Computed values

Formula, Space group, Theory, Result
Ti3NbSb, P-1, r2SCAN meta-GGA, partial DOS of Ti 3d states at EF per eV and Ti atom 0.84; partial DOS of Nb 4d states at EF per eV and Nb atom 0.56; partial DOS of Sb 5s states at EF per eV and Sb atom 0.011; partial DOS of Sb 5p states at EF per eV and Sb atom 0.077
In3Mo2Ti4C3, C2/c, r2SCAN meta-GGA, partial DOS of Ti 3d states at EF per eV and Ti atom 0.66; partial DOS of Mo 4d states at EF per eV and Mo atom 0.73; partial DOS of In 5s states at EF per eV and In atom 0.012; partial DOS of In 5p states at EF per eV and In atom 0.13; partial DOS of C 2p states at EF per eV and C atom 0.054
Ag6Pt2Pd, C2/m, r2SCAN meta-GGA, partial DOS of Pd 4d states at EF per eV and Pd atom 0.22; partial DOS of Pt 5d states at EF per eV and Pt atom 0.59; partial DOS of Ag 4d states at EF per eV and Ag atom 0.047
Ir2MnZr3, P4/mmm, r2SCAN meta-GGA, partial DOS of Zr 4d states at EF per eV and Zr atom 0.51; partial DOS of Mn 3d states at EF per eV and Mn atom 0.47; partial DOS of Ir 5d states at EF per eV and Ir atom 0.46
V5W5Cr2, C2/m, r2SCAN meta-GGA, partial DOS of V 3d states at EF per eV and V atom 0.75; partial DOS of W 5d states at EF per eV and W atom 0.30; partial DOS of Cr 3d states at EF per eV and Cr atom 0.53
HgCsPo, Immm, r2SCAN+rVV10, partial DOS of Hg 5d states at EF per eV and Hg atom 0.001; partial DOS of Po 6p states at EF per eV and Po atom 0.035
Ir3Y2Ge, R-3m, r2SCAN meta-GGA, partial DOS of Y 4d states at EF per eV and Y atom 0.48; partial DOS of Ir 5d states at EF per eV and Ir atom 0.55; partial DOS of Ge 4s states at EF per eV and Ge atom 0.036; partial DOS of Ge 4p states at EF per eV and Ge atom 0.33
MoTi, Amm2, r2SCAN meta-GGA, partial DOS of Ti 3d states at EF per eV and Ti atom 1.01; partial DOS of Mo 4d states at EF per eV and Mo atom 0.58